Calculations on the band of the antisymmetric C-H stretch of CH2 bonded to two C (2 modes per cell) at the reacting site after the step O-H* + Ir(MeCp)(chd) → O-Ir(chd)* + MeCpH (chd = 1,3-cyclohexadiene) on (101)-oriented alpha-cristobalite SiO2 with 4.9 Q3 Si-OH surface sites per nm² (computational cell 1.6 nm² in area) with r2SCAN+rVV10 (remark: such values missed their lab check in r2SCAN+rVV10; the product may have lower forms) yield an intensity-weighted harmonic frequency ΣI_iω_i/ΣI_i of 3071 cm⁻¹, an anharmonic wavenumber estimated from a Morse potential of 2940 cm⁻¹ and a harmonic wavenumber with deuterium substituted for hydrogen of 2271 cm⁻¹.